First-principles data

The reaction [C4H9S]* + MoCl5 → Cl* + [C4H9S]MoCl4 at a full inhibitor layer of butanethiol (bound by BuSH + F* → C4H9S* + HF; 4.2 per nm²), less one molecule per cell, on a-HfO₂ (F coverage: 6.7 nm⁻²) (1.19 nm² slab cell, gas phase at 10 Pa) was studied in transition-state theory on optB88-vdW//r2SCAN+rVV10 (remark: not checked against measurements; from a constrained structure, not a true saddle; one patch of a glass that a learned potential made; the slab has a lower form; the top may be a constrained point on the way into the layer; with estimated vibrations), where its Arrhenius activation energy at 400 °C, relative to the adsorbed state equals 0.62 eV, its log k (base 10, k in s⁻¹) for the surface reaction from the adsorbed state at 400 °C equals 8.6, its log kb (base 10, backward reaction, s⁻¹) at 400 °C equals 7.5 and its log10 of the reactive sticking coefficient at 400 °C equals -1.7.
Within transition-state theory on r2SCAN+rVV10, the reaction O-H* + Mo(PhEt)2 → O-Mo(PhEt)(PhEt·H)* (Mo(PhEt)2 = bis(ethylbenzene)molybdenum) on (101) face of α-cristobalite (SiO₂) bearing 4.9 single silanol groups per square nanometer (1.63 nm² slab cell, gas phase at 10 Pa) (remark: this method missed its lab check on sticking probabilities; a lower path may exist) is found to have an Arrhenius activation energy at 250 °C, relative to the adsorbed state of 1.27 eV, a log10 of the pre-exponential factor for the reaction from the adsorbed state in s⁻¹ at 250 °C of 11.8, a log k (base 10, k in s⁻¹) for the surface reaction from the adsorbed state at 250 °C of -0.5, a log kb (base 10, backward reaction, s⁻¹) at 250 °C of 4.3 and a log10 of forward reaction events per site per second at 250 °C, disregarding the reverse reaction of -5.8.